formula & case & functional & remark & result \\
\hline
amorphous SiO$_{2}$ surface with an OH density of 4.1 nm⁻² & reaction O-H* + SiH(NMe2)3 → O-SiH(NMe2)2* + HNMe2 (SiH(NMe2)3 = tris(dimethylamino)silane) at a full inhibitor layer of (dimethylamino)trimethylsilane (bound by SiMe3(NMe2) + H* → SiC3H9* + C2H7N; 2.8 per nm²), 1.45 nm² cell & optB88-vdW//r²SCAN+rVV10 & not checked against measurements; a higher saddle may lie on the way; an unconfirmed saddle; one patch of a glass that a learned potential made; the slab has a lower form & E$_{TS}$ relative to the separated reactants 1.29 eV; activation energy from the adsorbed state 2.15 eV; transition-state energy difference between the inhibited and uninhibited surfaces (inhibited − uninhibited, each at its best site) 2.12 eV \\
bare Ru(0001) surface & reaction [C4H9S]* + RuCp2 → C5H5* + [C4H9S]Ru(C5H5) (RuCp2 = bis(cyclopentadienyl)ruthenium) at a full inhibitor layer of butanethiol (bound by BuSH → C4H9S* + ½ H2; 5.7 per nm²), 1.57 nm² cell & optB88-vdW//r²SCAN+rVV10 & not checked against measurements; a higher saddle may lie on the way; an inhibitor lifts off the surface, over an unknown barrier; from a constrained structure, not a true saddle; includes a rearrangement of the surface; the top may be a constrained point on the way into the layer & E$_{TS}$ relative to the separated reactants 3.70 eV; activation energy from the adsorbed state 4.46 eV \\
amorphous TiO$_{2}$ surface with an OH density of 4.1 nm⁻² & reaction O-H* + MoO2Cl2 → O-MoO2Cl* + HCl at a full inhibitor layer of trimethoxy(propyl)silane (bound by Si(nPr)(OMe)3 + H* → SiC5H13O2* + CH4O; 2.0 per nm²), 1.46 nm² cell & r²SCAN+rVV10 & not checked against measurements; from a constrained structure, not a true saddle; one patch of a glass that a learned potential made; the products lie above the transition state & E$_{TS}$ relative to the separated reactants -0.66 eV; transition-state energy difference between the inhibited and uninhibited surfaces (inhibited − uninhibited, each at its best site) 0.21 eV \\
Hf$_{2}$Si$_{2}$O$_{5}$N$_{2}$ glass & reaction Hf-N + H2O → Hf-OH + H-N of one molecule with one Hf-N bond, at one 2.08 Å bond picked as typical, with the attacked Hf bonded to 5 O and 2 N, and the leaving N to 1 Si and 2 Hf at angles of 106° and 122° to the bond & r²SCAN+rVV10 & barely checked against measurements; a learned potential made the glass; other bonds change too; probably about 0.2 eV too low, to judge by coupled cluster on molecules; the search is unsure in glasses with a metal; the attacked bond doesn't fully break & transition-state energy relative to the gas-phase molecule and pristine glass 0.78 eV \\
amorphous Si$_{3}$N$_{4}$ with surface densities of 4.3 NH$_{2}$ and 4.3 NH per nm² & reaction N-H* + WCl5 → N-WCl4* + HCl at a full inhibitor layer of acetic acid (bound by AcOH + NH2* → C2H3O2* + NH3; 4.3 per nm²), 1.16 nm² cell & optB88-vdW//r²SCAN+rVV10 & not checked against measurements; its edge-sharing tetrahedra may be unusually reactive; one patch of a glass that a learned potential made; the slab has a lower form & E$_{TS}$ relative to the separated reactants 0.64 eV; activation energy from the adsorbed state 1.71 eV; transition-state energy difference between the inhibited and uninhibited surfaces (inhibited − uninhibited, each at its best site) 2.13 eV; ΔE, separated reactants → adsorbed products -0.83 eV; overall reaction energy, separated reactants to separated products -0.24 eV \\
amorphous Al2O3 with 7.2 OH per nm² & reaction [C5HF6O2]* + MoCl5 → Cl* + [C5HF6O2]MoCl4* at a full inhibitor layer of hexafluoroacetylacetone (enol) (bound by Hhfac + OH* → C5HO2F6* + H2O; 2.7 per nm²), 1.11 nm² cell & optB88-vdW//r²SCAN+rVV10 & not checked against measurements; from a constrained structure, not a true saddle; one patch of a glass that a learned potential made; the slab has a lower form & E$_{TS}$ relative to the separated reactants 2.88 eV; activation energy from the adsorbed state 3.53 eV \\
clean TiN(100) surface & reaction MoO2Cl2 → MoO2Cl* + Cl* at a full inhibitor layer of diethyl sulfide (bound by Et2S → C2H5S* + C2H5*; 2.2 per nm²), less one molecule per cell,, 1.78 nm² cell & r²SCAN+rVV10 & not checked against measurements; from a constrained structure, not a true saddle & E$_{TS}$ relative to the separated reactants -3.30 eV; activation energy from the adsorbed state 1.24 eV; transition-state energy difference between the inhibited and uninhibited surfaces (inhibited − uninhibited, each at its best site) 0.66 eV \\
bare W(110) & reaction [C4H4N]* + Mo(CO)6 → [C4H4N]Mo(CO)5* + CO at a full inhibitor layer of pyrrole (bound by pyrrole → C4H4N* + ½ H2; 4.7 per nm²), less one molecule per cell,, 1.48 nm² cell & rev-vdW-DF2//r²SCAN+rVV10 & not checked against measurements; from a constrained structure, not a true saddle & E$_{TS}$ relative to the separated reactants 2.74 eV; activation energy from the adsorbed state 3.48 eV \\
amorphous HfO2 with 6.7 OH per nm² & reaction O-H* + Ru(EtCp)2 → O-Ru(EtCp)* + EtCpH (Ru(EtCp)2 = bis(ethylcyclopentadienyl)ruthenium) at a full inhibitor layer of ethanol (bound by EtOH + OH* → C2H5O* + H2O; 5.9 per nm²), less one molecule per cell,, 1.19 nm² cell & HSE06-D3(BJ)//r²SCAN+rVV10 & not checked against measurements; an unconfirmed saddle; one patch of a glass that a learned potential made & E$_{TS}$ relative to the separated reactants 1.98 eV; activation energy from the adsorbed state 2.96 eV; transition-state energy difference between the inhibited and uninhibited surfaces (inhibited − uninhibited, each at its best site) 1.25 eV \\
bare Cu(111) surface & reaction Hf(NMe2)4 → C8H23HfN4* + H* (by C-H scission; Hf(NMe2)4 = tetrakis(dimethylamido)hafnium) at a full inhibitor layer of butylphosphonic acid (bound by BuPO3H2 → PC4H10O3* + ½ H2; 5.4 per nm²), 1.48 nm² cell & optB88-vdW//r²SCAN+rVV10 & not checked against measurements; a surface atom is drawn up, over an unknown barrier; from a constrained structure, not a true saddle & E$_{TS}$ relative to the separated reactants 2.71 eV; activation energy from the adsorbed state 3.46 eV \\
Mo native oxide, modeled as a-MoO$_{3}$ with 4.1 OH/nm² & reaction O-[C6H11]* + MoO2Cl2 → O-MoO2Cl* + [C6H11]Cl at a full inhibitor layer of 3-hexyne (bound by hexyne + H* → C6H11*; 2.7 per nm²), less one molecule per cell,, 1.46 nm² cell & r²SCAN+rVV10 & not checked against measurements; an unconfirmed saddle; one patch of a glass that a learned potential made & E$_{TS}$ relative to the separated reactants 1.29 eV; activation energy from the adsorbed state 2.01 eV \\
Cu$_{2}$O(100) model of the Cu native oxide, with 5.6 bridging OH sites per nm² & reaction O-H* + Hf(NMe2)4 → O-Hf(NMe2)3* + HNMe2 (Hf(NMe2)4 = tetrakis(dimethylamido)hafnium) at a full inhibitor layer of acetylacetone (enol) (bound by Hacac + OH* → C5H7O2* + H2O; 2.8 per nm²), 1.43 nm² cell & r²SCAN+rVV10 & not checked against measurements & E$_{TS}$ relative to the separated reactants 1.47 eV; activation energy from the adsorbed state 2.09 eV; ΔE, separated reactants → adsorbed products 0.68 eV; overall reaction energy, separated reactants to separated products 0.79 eV \\
clean C54-TiSi$_{2}$(001) & reaction HfCl4 → HfCl3* + Cl* at a full inhibitor layer of acetic acid (bound by AcOH → C2H3O2* + H*; 3.2 per nm²), 1.57 nm² cell & optB88-vdW//r²SCAN+rVV10 & not checked against measurements; from a constrained structure, not a true saddle; the slab has a lower form & E$_{TS}$ relative to the separated reactants -1.20 eV; activation energy from the adsorbed state 0.46 eV; transition-state energy difference between the inhibited and uninhibited surfaces (inhibited − uninhibited, each at its best site) 2.01 eV \\
amorphous SiOCN with 11% H (modelled as Si40O40N18C10H14) & reaction Si-N + HF → Si-F + H-N of one molecule with one Si-N bond, at one 1.73 Å bond picked for a low transition state, with the attacked Si bonded to 3 O and 1 N, and the leaving N to 1 H and 2 Si at angles of 116° and 116° to the bond & PBE0-D3(BJ) on r²SCAN+rVV10 geometries & barely checked against measurements; the glass is a bond-switching model; probably about 0.2 eV too low, to judge by coupled cluster on molecules; the highest of 2 saddles & transition-state energy relative to the gas-phase molecule and pristine glass 0.02 eV; energy barrier relative to the most stable pre-reaction complex at the bond 0.79 eV \\
amorphous Ta$_{2}$O$_{5}$ surface with an OH density of 4.7 nm⁻² & reaction [C2H5O]* + Ru(tmm)(CO)3 → [C2H5O]Ru(tmm)(CO)2* + CO (Ru(tmm)(CO)3 = tricarbonyl(trimethylenemethane)ruthenium) at a full inhibitor layer of ethanol (bound by EtOH + OH* → C2H5O* + H2O; 4.7 per nm²), 1.27 nm² cell & optB88-vdW//r²SCAN+rVV10 & not checked against measurements; from a constrained structure, not a true saddle; one patch of a glass that a learned potential made; the slab has a lower form; the true top may be higher & E$_{TS}$ relative to the separated reactants 1.44 eV; activation energy from the adsorbed state 2.11 eV \\
7 at.% F-doped silica glass (SiOF) modeled as Si$_{36}$F$_{8}$O$_{68}$ & reaction Si-F + HF → Si-F + HF of one molecule with one Si-F bond, lowest found in a search over such bonds & r²SCAN on r²SCAN+rVV10 geometries & barely checked against measurements; the glass is a bond-switching model; probably about 0.2 eV too low, to judge by coupled cluster on molecules & transition-state energy relative to the gas-phase molecule and pristine glass 1.11 eV \\
H-terminated Si(111) with one H per top-layer Si atom & etch step (*Si)GeCl3 + H(g) → *Si• + GeHCl3(g) (H• breaking the last Ge-Si back bond, from the Ge side), 1.15 nm² cell & rev-vdW-DF2//r²SCAN+rVV10 & r2SCAN+rVV10 missed its lab check on barriers; semilocal DFT tends to lower or remove radicals' barriers; the saddle covers only a later part of the step & transition state energy with respect to the separated reactants -0.46 eV \\
silicon-rich a-SiN:H ([H] = 13 at.%, cell composition Si$_{52}$N$_{56}$H$_{16}$) & reaction Si-Si + HF → Si-F + H-Si of one molecule with one Si-Si bond, at one 2.34 Å bond picked as typical, with the attacked Si bonded to 3 N and 1 Si, and the leaving Si to 3 N and 1 Si at angles of 94°, 101° and 129° to the bond & rev-vdW-DF2 on r²SCAN+rVV10 geometries & barely checked against measurements; the glass is a bond-switching model; other bonds change too; probably about 0.2 eV too low, to judge by coupled cluster on molecules; the highest of 2 saddles & transition-state energy relative to the gas-phase molecule and pristine glass 1.70 eV; energy barrier relative to the most stable pre-reaction complex at the bond 1.96 eV \\
phosphosilicate glass with one P to eight Si (modelled as Si32P4O74) & reaction Si-O + HCl → Si-Cl + H-O of one molecule with one Si-O bond, at one 1.63 Å bond picked as typical, with the attacked Si bonded to 4 O, and the leaving O to 2 Si at an angle of 156° to the bond & rev-vdW-DF2 on r²SCAN+rVV10 geometries & barely checked against measurements; the glass is a bond-switching model; probably about 0.2 eV too low, to judge by coupled cluster on molecules; the highest of 3 saddles; a higher saddle may lie on the way & transition-state energy relative to the gas-phase molecule and pristine glass 1.70 eV; energy barrier relative to the most stable pre-reaction complex at the bond 2.14 eV \\
bare Mo(110) surface & reaction MoCl5 → MoCl5* (between the inhibitors) at a full inhibitor layer of 1-hexyne (bound by BuCCH → C6H9* + ½ H2; 5.9 per nm²), less one molecule per cell,, 1.54 nm² cell & rev-vdW-DF2//r²SCAN+rVV10 & not checked against measurements; the top may be a constrained point on the way into the layer & E$_{TS}$ relative to the separated reactants -0.26 eV \\